Calculated properties

Calculations on the reaction CH3N* → CH3* + N* on Al-terminated NiAl(100) with r2SCAN+rVV10//rev-vdW-DF2 (remark: not checked against measurements) yield a reaction energy (each species adsorbed separately) of -1.12 eV.

Calculations on the decomposition of surface-bound CH3CH2I to surface-bound C2H5 and I on Ir(111) already carrying 4.8 I adatoms per nm² (in-plane cell area 1.03 nm²) with optB88-vdW//rev-vdW-DF2 (remark: not checked against measurements) yield a reaction energy (each species adsorbed separately) of -0.60 eV.

With rev-vdW-DF2, we obtain for the reaction CHCCHCHCHCCH* → CHCCHCHCHCC* + H* on Rh(100) (remark: not checked against measurements) a reaction energy (each species adsorbed separately) of 0.24 eV.

Calculations on the reaction SnH3* + H* → SnH2* + H2(g) (elimination from an adsorbed fragment; the group's H leaves with the other site's H) at the two atoms of one dimer (Ge-SnH3 and Ge-H) on otherwise H-passivated Ge(001)-2×1 surface (A = 2.56 nm² per surface cell) with RPBE//r2SCAN+rVV10 (remark: not checked against measurements) yield a reaction energy (to the separated products, at the best site found) of 0.64 eV.

With rev-vdW-DF2, we obtain for MoOCl(ads) → MoO(ads) + Cl(ads) on tetragonal MoSi2(110) (Mo/Si termination) (remark: this method puts whole depositions too far uphill) a reaction energy (each species adsorbed separately) of 1.26 eV.

With r2SCAN+rVV10//rev-vdW-DF2, we obtain for CHCCHC* dissociating to CCHCC* + H* on Al/Cu-terminated θ-CuAl2(101) (remark: not checked against measurements) a reaction energy (each species adsorbed separately) of 0.41 eV.

With rev-vdW-DF2, we obtain for fluorine-assisted abstraction CH3CH2OH* + F* → CH3CH2O* + HF* on Ru(0001) precovered with 11.8 F per nm² (in-plane cell area 1.02 nm²) (remark: not checked against measurements; an adsorbed state may be short-lived) a reaction energy (each species adsorbed separately) of -0.14 eV.

Calculations on surface reaction Al(CH3)3Cl* → Al(CH3)2Cl* + CH3* over Al-terminated D0_23-ZrAl3(110) with rev-vdW-DF2 (remark: this method puts whole depositions too far uphill) yield a reaction energy (each species adsorbed separately) of -0.69 eV.